{"formula": "TiV2RuO6", "sg": "R3", "xc": "DFT (r2SCAN)", "largest atomic spin magnetic moment [μB]": 1.884}